r²SCAN run on cubic Ag (silver) (Fm3̄m, #225), Ag-site Ir at the energy barrier top for 1/6[112̄] shear on (111) finished: Bader charge of Ir (on the site nearest the fault plane) = -0.46 e, distance from Ir to its nearest atom (on the site nearest the fault plane) = 2.799 Å, Bader charge of Ir (far from the fault) = -0.46 e, distance from Ir to its nearest atom (far from the fault) = 2.865 Å, relaxation volume (far from the fault) = -4.6 Å³
r2SCAN on r2SCAN+rVV10 geometries run on adsorbate-free Ir (111) facet, surface Ir atom (bonded to 9 Ir, and to Cl of the adsorbate; level with the adsorbate-free surface's top heavy atom; one of 4 alike) beside reacted MoOCl4 (split into Cl3MoO (on Ir) and Cl (on Ir)), surface coverage 0.98 nm⁻² (remark: other products may be lower) finished: Bader charge of Ir (ground state) = 0.05 e, Bader charge of Ir (with the core hole, counting its charge) = -0.11 e, range of the initial-state Ir 4f7/2 shifts over the like atoms (highest less lowest) = 0.11 eV
r²SCAN run on cubic Au (gold) (Fm3̄m, #225), Au-site Ir at the energy barrier top for 1/6[112̄] shear on (111) finished: Bader charge of Ir (on the site nearest the fault plane) = 0.00 e, distance from Ir to its nearest atom (on the site nearest the fault plane) = 2.814 Å, Bader charge of Ir (far from the fault) = 0.00 e, distance from Ir to its nearest atom (far from the fault) = 2.872 Å, relaxation volume (far from the fault) = -3.8 Å³
r2SCAN+rVV10 run on single Ir atom on S-deficient freestanding monolayer 1H-WS₂, one S atom removed from the top surface, adsorbed state for incidence from below finished: Bader charge of Ir = 0.16 e, Hirshfeld moment of Ir = 0.65 μB, net spin moment = 1 μB, shortest Ir-S distance = 2.21 Å, shortest Ir-W distance = 2.65 Å